DFT results

With PBE0-D3(BJ)/SMD//B3LYP-D4, we obtain for the aqueous reaction with reactants H₂O₂ and Si(OH)₃(SnH₃) and products H₂O and Si(OH)₃(OSnH₃) (1 M undissociated species in pure water, implicit solvent only) (remark: checked against only a few measurements) a reaction free energy at 25 °C of -447.5 kJ/mol.